Calculated properties

PtCuSn₂ (space group P3̄m1), +1.6% biaxial strain in the (0001) plane / r²SCAN / density of states within about 0.2 eV of the Fermi level: 0.373 states/eV per atom / mean Fermi velocity: 9.109 10⁵ m/s
La₂MnAlO₆ (space group P4/mmm) / LDA / volume: 10.6 Å³/atom
rock-salt HfC / PBE / volume: 12.5 Å³/atom
ScInN₂ (space group R3̄m) / PET-MAD-S 1.6 (machine-learned potential) / shear modulus (Hill average): 114.6 GPa / Young's modulus (Hill average): 287.2 GPa / elastic constant C11: 386.5 GPa / elastic constant C12: 110.0 GPa / elastic constant C13: 94.79 GPa / elastic constant C33: 373.9 GPa
LiSbTi2S6 (space group R3), +1.5% uniaxial strain along [0001] / SevenNet-l3i5 (machine-learned potential) / volume: 20.2 Å³/atom
In3GaP2As2 (space group Cm), +0.8% biaxial strain in the (010) plane / MACE-MPA-0 (machine-learned potential) / energy relative to the unstrained cell: 1.200 meV/atom / mean in-plane stress, positive in tension: 0.898 GPa
GdIr₃B₄ (space group P6₃/m) / PBE+U / formation energy: -0.45 eV/atom
sinoite (Si₂N₂O), +3.6% biaxial strain in the (010) plane, other dimensions held / HSE06@PBE / theoretical band gap: 5.77 eV
PdNi (space group R3̄m), -1% biaxial strain in the (0001) plane / PBEsol / strain normal to the (0001) plane: 0.750 %
MoReS₃Se (space group P3m1), -1% biaxial strain in the (0001) plane / PBE / density of states within about 0.2 eV of the Fermi level: 0.361 states/eV per atom
Mg2CdZnO4 (space group C2/m) / PBE+D3(BJ) (remark: doubtful: it includes the strain energy of another functional's geometry) / formation energy: -1.92 eV/atom
Ag₂Ti₇Mn₂O₁₉ (space group C2/m) / PBE+U / formation energy: -2.79 eV/atom
NaSn₃ (space group Pm3̄m) / r²SCAN / formation energy: -0.05 eV/atom
BaFe₂P₂I₂ (space group Immm) / PBEsol (remark: doubtful: the cells may differ in a second way, such as a distortion that only some of them made, so their differences needn't come from the stated change) / magnetic moment: 0.34 μB/atom
GaRu₂Al (space group Fm3̄m), on the lattice of GaNi2Al / LDA / theoretical band gap: 0.00 eV
In₃AlO₆ (space group R3), -1.6% biaxial strain in the (0001) plane / PET-OMat-S (machine-learned potential) / energy relative to the unstrained cell: 6.862 meV/atom / mean in-plane stress, positive in tension: -5.657 GPa
Ta3VC2N2 (space group P3m1) / PET-OMAD-S (machine-learned potential) / formation energy: -0.82 eV/atom
AgCu₅Sn₂ (space group Pm), +1% biaxial strain in the (010) plane / PBEsol (remark: doubtful) / density of states within about 0.2 eV of the Fermi level: 0.281 states/eV per atom
In3GaTe4 (space group I422) / PET-MAD-S 1.6 (machine-learned potential) / volume: 32.2 Å³/atom
Re₂PtGa (space group Pmmm) / PBEsol / density of states within about 0.4 eV of the Fermi level: 0.813 states/eV per atom
Ga₄N₃P (space group P4̄3m) / PBEsol / volume: 13.3 Å³/atom
In₂GaAlO₆ (space group P6̄m2) / SCAN (remark: doubtful) / hole mass (harmonic mean over directions): 1.905 m_e
HfZr₄N₅ (space group C2/m) / PBE / density of states within about 0.2 eV of the Fermi level: 0.319 states/eV per atom
SnZrO3 (space group R3m) / PBEsol / electron effective mass: 0.41 m_e